Computed values

r²SCAN+D3(BJ) run on triclinic IAtCl2 [No. 2], at 1.5 GPa finished: V/N = 32.0 A^3/atom
TASK run on hexagonal Hf2MoSe4Te2 [No. 187], on the lattice of W2MoSe4Te2 finished: density of electronic states g(E) within roughly 0.2 eV on either side of the Fermi level = 0.232 states/eV per atom
r²SCAN run on rock-salt nickel oxide, spins alternating (001) planes finished: largest local magnetic moment (spin contribution) = 1.710 Bohr magnetons [measured: NiO (rock salt, Fm-3m): ordered moment 2 μB (for Ni)]
TASK run on Cd5Se4Te [I4/mmm] (remark: doubtful) finished: index of refraction n for 193 nm light = 1.441
PET-OMat-S (machine-learned potential) run on tetragonal WIr8 [No. 139] (remark: without LO-TO splitting) finished: top zone-centre optical mode = 194 1/cm
PBEsol run on In7GaAs4P4 [Pm] finished: heat of formation = -0.20 eV per atom
r²SCAN run on tetragonal CaCo2Ge2 [No. 139], on the lattice of CaCo2Sn2 finished: average nearest-neighbour interatomic distance = 2.569 Å, average distance from the Ge site to its 4 nearest neighbors = 2.350 Å
PBEsol run on hexagonal NaZnP [No. 187] finished: incompressibility = 46 GPa
PET-OMat-S (machine-learned potential) run on rhombohedral Ni2CuSn4 [No. 166] finished: incompressibility = 86 GPa
rMS-RPBEl run on tetragonal VRh [No. 123], at 6 GPa finished: density of electronic states g(E) within roughly 0.2 eV on either side of the Fermi level = 1.027 states/eV per atom, average Fermi velocity = 4.555 10⁵ m/s
rigid-ion Morse (force field) run on tetragonal ordered Mg0.5Zn0.5O [No. 122], +1.5% biaxial strain in the (001) plane finished: total energy per atom referenced to zero strain = 1.006 meV per atom, mean in-plane stress (negative in compression) = 0.862 GPa
SOGGA11 run on hexagonal U2NiCdSn2 [No. 187] finished: density of electronic states g(E) within roughly 0.2 eV on either side of the Fermi level = 1.631 states/eV per atom, largest local magnetic moment (spin contribution) = 0.000 Bohr magnetons
GW (G₀W₀@HSE06) run on monoclinic SnS2O8 [No. 12], at 3 GPa finished: computed lowest direct bandgap = 6.393 eV
AK13 run on trigonal CsNa2Cl3 [No. 164] finished: one-third of the trace of the high-frequency dielectric tensor = 2.173, orientationally averaged refractive index in the long-wavelength limit = 1.474, birefringence (ne − no) = 0.019
PBEsol+DMFT run on FeC6Si2N6 [P-3m1] finished: largest screened d-shell local moment in the paramagnetic phase = 0.023 Bohr magnetons, largest unscreened (instantaneous) d-shell local moment = 1.439 Bohr magnetons
PBEsol run on orthorhombic Cr2CN [No. 51] finished: density of electronic states g(E) within roughly 0.4 eV on either side of the Fermi level = 0.512 states/eV per atom, total energy with respect to the P-6m2-ordered phase = 9.057 meV per atom